DFT results

We ran DFT-r2SCAN on BiMgO(PO4) (space group P21/c, #14) and found that its density-of-states mass of conduction electrons is 1.6 m₀, its CB effective density of states at room temperature is 5e+19 cm^-3, its energy of the next conduction band above the lowest one is 0.12 eV, its hole effective mass is 3.5 m₀, its hole DOS effective mass is 4.7 m₀ and its valence-band effective DOS at room temperature is 2.5e+20 cm^-3. We ran DFT-r2SCAN on LaRu2AlC (space group Cmcm, #63) and found that its (ρλ)_max (worst transport axis) is 28.8 ×10⁻¹⁶ Ω m². When Cu3(TeO3)2I2 (space group C2/m) is calculated with r2SCAN+rVV10, the minimum Te–O interatomic distance is 1.85 Å, the minimum Cu–O interatomic distance is 1.91 Å and the minimum Cu–I interatomic distance is 2.64 Å. When Ca2Pd3Sb2 (space group C2/m, #12) is calculated with DFT-r2SCAN, the (ρλ)_max (worst transport axis) is 42.4 ×10⁻¹⁶ Ω m². When Mn2ZrO6 (space group C2/m, #12) is calculated with r2SCAN+U shifted to the HSE06 gap, the refractive index at 589 nm at 28° to the c axis is 2.50, the principal refractive index at 589 nm (57° from a) is 2.66 and the RI at 589 nm (along b) is 2.87. When Ag5CuF6 (space group P-1, #2) is calculated with DFT-r2SCAN, the volume is 14 Å^3/atom. When bcc Be is calculated with DFT-r2SCAN, the plasma energy ħω_p is 7.43 eV, the Fermi velocity v_F (rms) is 12.1 ×10⁵ m/s and the ρ_0λ product is 11.2 ×10⁻¹⁶ Ω m². When Ba2HfTcO6 (space group Fm-3m, #225) is calculated with DFT-r2SCAN, the Ba 5p orbital occupancy per atom is 5.9, the Ba 5p-band center vs. VBM (occupied states) is -11.96 eV, the Hf 5d orbital occupancy per atom is 1.8, the Hf 5d-band center vs. VBM (occupied states) is -4.43 eV, the Tc 4d orbital occupancy per atom is 4.8 and the Tc 4d-band center vs. VBM (occupied states) is -3.58 eV.